bare C54-TiSi2(001) versus amorphous HfO2 with 6.7 OH per nm², initial uptake of MoO2Cl2 after the inhibitor pyridine (100 Pa; a full layer wherever it stays), precursor at 10 Pa / transition-state theory on optB88-vdW//r2SCAN+rVV10 (no better than guessing on published processes) (remark: r2SCAN+rVV10 missed its lab check on sticking probabilities; first steps on ideal surfaces, not a film's selectivity; one patch of a glass that a learned potential made; the limits are for a further step that takes 1 s or no time; the slab has a lower form; this approach missed its lab check on selectivity; uptake on TiSi2(001) is rough) / lower end of the estimated range of log10 of the TiSi<sub>2</sub>(001) versus HfO<sub>2</sub> uptake-rate ratio at 400 °C -4.0 / lower end of the estimated range of log10 of the TiSi<sub>2</sub>(001) versus HfO<sub>2</sub> uptake-rate ratio at 550 °C -6.4 / upper limit of the common logarithm of the ratio of the uptake rate on the (001) surface of TiSi<sub>2</sub> to that on HfO<sub>2</sub> at 400 °C 0.0 / upper limit of the common logarithm of the ratio of the uptake rate on the (001) surface of TiSi<sub>2</sub> to that on HfO<sub>2</sub> at 550 °C 0.0